First-principles data

HSE06-D3(BJ) on r²SCAN+rVV10 geometries gives a lone H2 molecule on free-standing 2D 1H-MoTe2 with one Te vacancy in its upper atomic plane (dissociated and chemisorbed) (remark: one such state, which may not be the lowest) a theoretical gap between the highest occupied and lowest unoccupied states at Γ for a sheet supercell of 62 atoms of 1.13 eV.
r²SCAN+rVV10 predicts that single O atom on free-standing h-BN (monolayer), divacancy (where it lands) has a theoretical gap between the highest occupied and lowest unoccupied states at Γ for a sheet supercell of 70 atoms of 1.88 eV.
HSE06-D3(BJ) on r²SCAN+rVV10 geometries predicts that an individual C atom on a defect-free, free-standing trigonal prismatic (1H) MoS2 monolayer (at its deepest site) (remark: a lower state that displaces an atom of the sheet isn't counted) has a theoretical gap between the highest occupied and lowest unoccupied states at Γ for a sheet supercell of 81 atoms of 2.27 eV.